Calculated properties

1. MgAl<sub>2</sub>Te<sub>4</sub> (I-42m, No. 121): HSE calculated direct band gap 2.28 eV, calculated energy gap including spin-orbit interaction 2.02 eV
2. TaTe2I2 (C2/m), (11-2) surface: r2SCAN+rVV10 E<sub>surf</sub> 0.2 J m⁻²
3. ZnSeCl (P-3m1, No. 164): HSE calculated energy band gap 2.2 eV
4. NbMoO4 (P21): r²SCAN largest local moment 0.41 μB, saturation magnetisation μ_0M_s 0.00 T, min(E<sub>non</sub>-FM) − E<sub>FM</sub> -3 meV per magnetic atom
5. BaRhSi (P2<sub>1</sub>3, No. 198): r²SCAN E<sub>form</sub> -0.7 eV/atom
6. aluminum titanate (Al<sub>2</sub>TiO<sub>5</sub>) (Amm2, No. 38): r²SCAN E<sub>form</sub> -3.3 eV/atom; vs measured: Al2TiO5 (Cmcm): formation enthalpy -629.9 kcal/mol, or -3.414 eV/atom (298 K)
7. GdYGaAlO6 (P-1): HSE static k value 18
8. CaBiO<sub>2</sub>Cl (P2<sub>1</sub>/m, No. 11): HSE calculated energy band gap 4.5 eV
9. Cs3Al2H3F6 (P63/m): r2SCAN+rVV10 magnetic moment per atom 0.0 μB per atom
10. Mo<sub>3</sub>Cr<sub>23</sub>Fe<sub>2</sub>Zn<sub>2</sub> (Amm2, No. 38): GGA-PBEsol mass per unit volume 8.14 g/cm3, energy above the lowest-energy combination of other phases 73 meV/atom, D(E<sub>F</sub>) 0.63 per eV per atom
11. GdTi<sub>4</sub>C<sub>2</sub>O<sub>4</sub> (P2/c, No. 13): r²SCAN V/N 11 A^3/atom
12. TaNi4Pb (P4/nmm), (001) surface: r²SCAN adsorption energy E<sub>ads</sub> of H at the r2SCAN level -0.28 eV, adsorption energy E<sub>ads</sub> of S at the r2SCAN level 0.77 eV, E<sub>ads</sub>(H) − E<sub>ads</sub>(S) (r2SCAN) -1.06 eV
13. MgGa<sub>2</sub>SiP<sub>4</sub> (I-42m, No. 121): G₀W₀@r2SCAN, before the exciton calculated E<sub>g</sub> (G0W0, no excitonic correction) 2.41 eV
14. Ca2Pd (P-62m): r²SCAN elastic shear modulus 15 GPa, Young modulus 41 GPa
15. W<sub>2</sub>TeSe<sub>3</sub> (R3m, No. 160): r²SCAN elastic shear modulus 23 GPa, Young modulus 56 GPa
16. gallium antimonate (GaSbO<sub>4</sub>) (P2/c, No. 13): r²SCAN elastic shear modulus 106 GPa, Young modulus 272 GPa
17. K<sub>2</sub>TiSeS<sub>2</sub> (C2/c, No. 15): r2SCAN+rVV10 V/N 28 A^3/atom
18. Zr<sub>8</sub>O<sub>2</sub>N<sub>3</sub> (C2/m, No. 12), V<sub>N</sub><sup>0</sup> center, N-rich: r²SCAN formation enthalpy 3.3 eV
19. (11-1)-oriented Be<sub>11</sub>Al<sub>2</sub>Si<sub>11</sub>P<sub>24</sub> surface (C2, No. 5): r²SCAN (remark: may be polar) E<sub>surf</sub> 1.5 J m⁻²
20. CsSc<sub>2</sub>Zr<sub>2</sub>N<sub>5</sub> (R-3m, No. 166): r²SCAN elastic shear modulus 93 GPa, Young modulus 234 GPa
21. (11-22)-oriented Hf<sub>3</sub>Ta<sub>2</sub>Si<sub>3</sub> surface (P6<sub>3</sub>/mcm, No. 193): r²SCAN E<sub>surf</sub> 2.3 J m⁻²
22. ZnBe<sub>4</sub>Se<sub>5</sub> (P2<sub>1</sub>, No. 4): G0W0 with spin-orbit coupling calculated energy band gap 4.5 eV
23. Zr<sub>2</sub>MoSi<sub>2</sub> (P4/mbm, No. 127): r²SCAN bulk modulus B<sub>0</sub> 172 GPa
24. Ca3MoO6 (P21/c), Tc on Mo's site: the study of a defect in HSE06 (with r2SCAN+rVV10's lattice and size correction) dopant donor ionisation energy from the conduction-band edge calculated with HSE06 1.95 eV, defect acceptor charge transition level (CTL) relative to E<sub>V</sub> from the HSE06 hybrid functional 2.47 eV, deepest defect transition level measured from the nearer of the VBM and CBM (HSE06) 1.95 eV
25. CaSnF<sub>6</sub> (P4<sub>2</sub>/mcm, No. 132): r2SCAN+rVV10 electron effective mass for density of states calculations 0.68 m_0, hole DOS mass 5.34 m_0, smallest splitting between the lowest and next conduction bands near the conduction band minimum 0.96 eV, smallest principal value of the conduction-band effective mass tensor 0.67 m_0, electron effective mass in the heaviest direction 0.73 m_0, energy separation between the CBM and the opposite-spin conduction band edge 0.00 eV
26. MgPtSn (F-43m), (111) surface: r²SCAN E<sub>surf</sub> 0.9 J m⁻²
27. Y<sub>5</sub>Ag<sub>2</sub>Sb (I4/mcm, No. 140): r2SCAN+rVV10 E<sub>form</sub> -0.5 eV/atom
28. Mg2VB4 (R-3m): r²SCAN V/N 10 A^3/atom
29. Zn2V2O7 (P21/c), ion: Cu, by: interstitial, directions: 1: a search for hops corrected in HSE06 (with a learned potential, which alone relaxed some or all structures) E<sub>m</sub> (Cu_i, lowest-barrier path, HSE06) 0.82 eV
30. RbAgGaAlS<sub>4</sub> (C2/c, No. 15): r2SCANh calculated energy band gap 3.0 eV
31. ScMg<sub>2</sub>Si<sub>2</sub> (P4/mbm, No. 127): r²SCAN elastic shear modulus 38 GPa, Young modulus 96 GPa
32. ThMn7Ag8F48 (P-1): r2SCAN+U V/N 13 A^3/atom